Computed values

Crystal; Space group; Case; Method; Remark; Surface energy [J/m2]
CaRhSb2 (11-20) surface; R3m; film thickness 6.4 Å; DFT (PBEsol); -; 0.8
Ti3Ni5 (110) surface; P4/mmm; film thickness 6.5 Å; SevenNet-l3i5 (machine-learned potential); -; 1.4
Sc4Ru2ZnGa (11-20) surface; R-3m; film thickness 4.6 Å; r2SCAN meta-GGA; -; 1.4
MgZrPtPd; F-43m; (110) surface, 9.2 Å film; PET-OMAD-S (machine-learned potential); -; 1.3
Pt3Au (110) surface; Pmmm; film thickness 9.1 Å; HSE06 hybrid DFT; doubtful: it includes the strain energy of another functional's geometry; 1.4
Cu2AsSe2S; Cmc21; (010) surface, 11.0 Å film; DFT-LDA; doubtful: it includes the strain energy of another functional's geometry; 0.3
cadmium telluride (CdTe); Pbca; (110) surface plane, film thickness 9.0 Å; vdW-DF3-opt1; doubtful: it includes the strain energy of another functional's geometry; 0.4
RuBiAs (010) surface; P21/c; film thickness 6.4 Å; r2SCAN meta-GGA; -; 0.9